Simulation summary

Formula  Symmetry  System  Theory  Remark  Result
ScIr2Ga4  R-3m  neutral Ga vacancy (11-fold site), 49-atom cell  DFT-HSE06  -  density of states within about 0.4 eV of the Fermi energy 0.353 states/eV per atom
tetragonal Y₂SiSe  P4/mmm, No. 123  Bᵢ[0], 32-atom cell, μ_i = μ_i(pure element)  MS-B86bl  doubtful: it includes the strain energy of another functional's geometry  formation enthalpy 1.53 eV
triclinic HgCd₄SeTe₄  P1, No. 1  -  DFT-HSE06  -  theoretical VBM–CBM gap 1.07 eV
tetragonal AlGaHf  P4/nmm, No. 129  (001) surface, film thickness 7.0 Å  DFT-r2SCAN  -  theoretical VBM–CBM gap 0.00 eV
trigonal In₂AuNiPd  P3m1, No. 156  -  DFT-r2SCAN  -  a 4.371 Å; lattice parameter c 5.434 Å; crystal density 10.93 g/cm3; average nearest-neighbor distance 2.643 Å; min. internuclear distance 2.542 Å
tetragonal NiRu₄Y₅  P4/mmm, No. 123  (101) surface, film thickness 6.6 Å  DFT-r2SCAN  -  E_vac − E_F 3.41 eV
tetragonal Mn₄CrNb₅  P4/mmm, No. 123  (110) surface, film thickness 8.6 Å  HSE12  -  density of states within about 0.2 eV of the Fermi energy 0.475 states/eV per atom; spin polarisation in the vicinity of the Fermi level -28.90 %; largest local spin magnetic moment μ_spin 3.796 μB
orthorhombic Ga₃PdPt₄La₂  C222, No. 21  Zn_Ga (8-fold site), substitution level 1/9  DFT-HSE06  -  density of states within about 0.4 eV of the Fermi energy 0.358 states/eV per atom
monoclinic In₃P₂As  Cc, No. 9  (010) surface, film thickness 18.9 Å  DFT-PBEsol  -  ionization potential (IP) 5.03 eV
Sr2Zn2HgAl  P-6m2  -  DFT-HSE06  -  density of states within about 0.4 eV of the Fermi energy 0.500 states/eV per atom
Co2Pt6Ni  Fmmm  (010) surface, 5.6 Å film  DFT-PBEsol  -  net spin moment 0.82 μ_B/atom
monoclinic GaCrSe₃  P2₁/m, No. 11  -  HISS  -  net spin moment 0.60 μ_B/atom